RPBE ΔSCF on r2SCAN+rVV10 geometries gives a Br atom (bonded to H, and to Ru of the surface; donating an H bond to O) of intact adsorbed HBr on Ru(0001), with a quarter layer of O in hcp hollows (2×2) (coverage 0.99 per nm²) (remark: not checked against measurements; at best metastable, as a reacted form is lower) a Br 3d5/2 binding energy shift relative to Br bonded to H in gas-phase HBr (work function of the adsorbate-free surface added) of -1.80 eV.